Formula; Symmetry; System; Method; Remark; Result
monoclinic Ga2O3; -; magnesium substituting for gallium adjacent to aluminum substituting for gallium, most favourable atomic arrangement for each defect charge; HSEsol; "the supercell may bias an open shell's anisotropy; not checked against measurements"; "minimum principal component of the elastic dipole tensor for q = 0 (positive = expansive) -0.6 eV; intermediate principal elastic dipole component, charge 0 (sign convention: positive = expansive) 1.0 eV; highest principal component of the elastic dipole tensor, P_max (charge state 0, positive for expansion of the host) 1.6 eV"
cubic diamond (C); -; carbon interstitial adjacent to substitutional beryllium, most favourable atomic arrangement for each defect charge; HSE06 hybrid DFT; the spin is unsure; "lowest principal value of the elastic dipole tensor for q = -2, E_F = E_VBM (positive = expansive) 8.1 eV; second-largest principal value of the elastic dipole tensor P_ij at q = -2 with the Fermi level at the valence band edge (positive sign for expansion) 43.3 eV; largest elastic dipole eigenvalue at charge -2, Fermi energy at the valence-band maximum (positive if the lattice expands) 68.2 eV"
BN; #216; silicon substituting for boron adjacent to silicon substituting for boron, most favourable atomic arrangement for each defect charge; HSE06 hybrid DFT; "the pair may not be bound; not checked against measurements"; "lowest principal value of the elastic dipole tensor for q = +2, E_F = E_VBM (positive = expansive) 34.9 eV; second-largest principal value of the elastic dipole tensor P_ij at q = +2 with the Fermi level at the valence band edge (positive sign for expansion) 35.3 eV; largest elastic dipole eigenvalue at charge +2, Fermi energy at the valence-band maximum (positive if the lattice expands) 35.4 eV"
HfZrO4; Pc; C on O's site next to W on Hf's site, an ordered alloy, in its lowest form at each charge; DD-r²SCAN; not checked against measurements; "lowest principal value of the elastic dipole tensor for q = -2, E_F = E_VBM (positive = expansive) 3.9 eV; second-largest principal value of the elastic dipole tensor P_ij at q = -2 with the Fermi level at the valence band edge (positive sign for expansion) 11.2 eV; largest elastic dipole eigenvalue at charge -2, Fermi energy at the valence-band maximum (positive if the lattice expands) 17.6 eV"
bixbyite In2O3; Ia-3; W on In's site next to interstitial O, in its lowest form at each charge; DD-r²SCAN; not checked against measurements; "lowest principal value of the elastic dipole tensor for q = +1, E_F = E_VBM (positive = expansive) -2.7 eV; second-largest principal value of the elastic dipole tensor P_ij at q = +1 with the Fermi level at the valence band edge (positive sign for expansion) 3.0 eV; largest elastic dipole eigenvalue at charge +1, Fermi energy at the valence-band maximum (positive if the lattice expands) 4.5 eV"
AlN; -; sulfur substituting for nitrogen adjacent to gallium substituting for aluminum, most favourable atomic arrangement for each defect charge; r2SCAN meta-GGA; not checked against measurements; "lowest principal value of the elastic dipole tensor for q = +1, E_F = E_VBM (positive = expansive) 14.6 eV; second-largest principal value of the elastic dipole tensor P_ij at q = +1 with the Fermi level at the valence band edge (positive sign for expansion) 15.3 eV; largest elastic dipole eigenvalue at charge +1, Fermi energy at the valence-band maximum (positive if the lattice expands) 23.9 eV"
4H-SiC; -; silicon on the carbon site adjacent to boron substituting for carbon, most favourable atomic arrangement for each defect charge; r2SCAN meta-GGA; not checked against measurements; "lowest principal value of the elastic dipole tensor for q = +1, E_F = E_VBM (positive = expansive) 5.7 eV; second-largest principal value of the elastic dipole tensor P_ij at q = +1 with the Fermi level at the valence band edge (positive sign for expansion) 32.9 eV; largest elastic dipole eigenvalue at charge +1, Fermi energy at the valence-band maximum (positive if the lattice expands) 36.8 eV"
alpha-Al2O3; -; hafnium substituting for aluminum adjacent to germanium substituting for aluminum, most favourable atomic arrangement for each defect charge; r2SCAN meta-GGA; not checked against measurements; "lowest principal value of the elastic dipole tensor for q = -2, E_F = E_VBM (positive = expansive) 16.7 eV; second-largest principal value of the elastic dipole tensor P_ij at q = -2 with the Fermi level at the valence band edge (positive sign for expansion) 61.1 eV; largest elastic dipole eigenvalue at charge -2, Fermi energy at the valence-band maximum (positive if the lattice expands) 61.1 eV"
rutile SnO2; #136; zinc substituting for tin adjacent to fluorine substituting for oxygen, most favourable atomic arrangement for each defect charge; HSE06 hybrid DFT; "the supercell may bias an open shell's anisotropy; not checked against measurements"; "minimum principal component of the elastic dipole tensor for q = 0 (positive = expansive) -4.5 eV; intermediate principal elastic dipole component, charge 0 (sign convention: positive = expansive) 2.1 eV; highest principal component of the elastic dipole tensor, P_max (charge state 0, positive for expansion of the host) 11.7 eV"
monoclinic HfO2; #14; scandium substituting for hafnium adjacent to sulfur substituting for oxygen, most favourable atomic arrangement for each defect charge; r2SCAN meta-GGA; not checked against measurements; "lowest principal value of the elastic dipole tensor for q = +1, E_F = E_VBM (positive = expansive) 3.1 eV; second-largest principal value of the elastic dipole tensor P_ij at q = +1 with the Fermi level at the valence band edge (positive sign for expansion) 11.0 eV; largest elastic dipole eigenvalue at charge +1, Fermi energy at the valence-band maximum (positive if the lattice expands) 14.8 eV"
cubic Y2O3; #206; yttrium vacancy adjacent to gallium substituting for yttrium, at the energy minimum of the migration path; HSE06 hybrid DFT; "a rival form or path lies close; not checked against measurements"; "lowest principal value of the elastic dipole tensor for q = -3, E_F = E_VBM (positive = expansive) -2.6 eV; second-largest principal value of the elastic dipole tensor P_ij at q = -3 with the Fermi level at the valence band edge (positive sign for expansion) 7.0 eV; largest elastic dipole eigenvalue at charge -3, Fermi energy at the valence-band maximum (positive if the lattice expands) 17.8 eV"
monoclinic ZrO2; P21/c; Ga on Zr's site next to Nb on Zr's site, in its lowest form at each charge; r2SCAN meta-GGA; "the pair may not be bound; the supercell may bias an open shell's anisotropy; not checked against measurements"; "lowest principal value of the elastic dipole tensor for q = -2, E_F = E_VBM (positive = expansive) -10.0 eV; second-largest principal value of the elastic dipole tensor P_ij at q = -2 with the Fermi level at the valence band edge (positive sign for expansion) -0.6 eV; largest elastic dipole eigenvalue at charge -2, Fermi energy at the valence-band maximum (positive if the lattice expands) 3.8 eV"